Rb3NaAu2P2 in Pm was studied in HSE06, where its mean distance d_avg of the 2 nearest atoms from the P site equals 2.398 Å.
Within r²SCAN+D3(BJ), C8H18P2O4 in C2/m is found to have a mean distance d_avg of the 2 nearest atoms from the P site of 1.628 Å.